Calculated properties

We ran transition-state theory on ωB97M-V//r2SCAN+rVV10 (no better than guessing on published processes) on the initial uptake of MoO2Cl2 after the inhibitor butylphosphonic acid (100 Pa; a full layer wherever it stays) on Mo native oxide (a-MoO3 model, OH density 4.1 nm⁻²) versus a-HfO2 (OH density 6.7 nm⁻²) (precursor gas at 10 Pa) (remark: r2SCAN+rVV10 missed its lab check on sticking probabilities; first steps on ideal surfaces, not a film's selectivity; one patch of a glass that a learned potential made; this approach missed its lab check on selectivity; uptake on HfO2 is rough; uptake on oxidised Mo is rough) and found that its log₁₀ of the uptake-rate ratio of oxidized Mo to HfO2 at 250 °C is 1.0, its log₁₀ of the uptake-rate ratio of oxidized Mo to HfO2 at 400 °C is 0.7 and its log₁₀ of the uptake-rate ratio of oxidized Mo to HfO2 at 550 °C is 0.5.